DFT results

According to DFT (r2SCAN), the (110) surface of TbHg in Pm-3m (5.2 Å film) has an electronic density of states near the Fermi level (within about 0.2 eV) of 1.902 states/eV per atom, a DOS spin polarization near E<sub>F</sub> of -42.93 % and a largest atomic spin magnetic moment of 5.879 Bohr magnetons.

According to DFT (r2SCAN), La2TaNbO8 in Cm has a mixing energy relative to LaTaO<sub>4</sub> and LaNbO<sub>4</sub> in the Cmc21 structure of 0.490 meV atom⁻¹.

At the rev-vdW-DF2 level, SnSi<sub>3</sub>As<sub>4</sub>S<sub>4</sub> in P1, #1 shows a hole effective mass (harmonic mean over directions) of 1.039 m0.

At the SCAN level, a (001)-oriented rock-salt GaTe surface in Fm-3m, #225 (slab thickness = 17.4 Å) (remark: doubtful: it includes the strain energy of another functional's geometry) shows a specific surface energy of 0.23 J/m2.